Calculated properties

crystal, symmetry, method, remark, magnetic moment [μB/atom]
Ta3O8, Pmma, r²SCAN, the magnetic order is undecided, 0.09
Hf2Mo2C3, R-3m, r²SCAN, -, 0.00
CaIn2Se4, Fddd, r2SCAN+rVV10, -, 0.00
LaPd6Sn4, P-6m2, GGA-PBEsol, -, 0.00
Bi3SbSe6, R3m, r2SCAN+rVV10, -, 0.00
TlCaBr3, Pnma, r²SCAN, -, 0.00
Mg4TeSe2S, P-4m2, r2SCAN+rVV10, -, 0.00
FeNi8, I4/mmm, r²SCAN, -, 0.96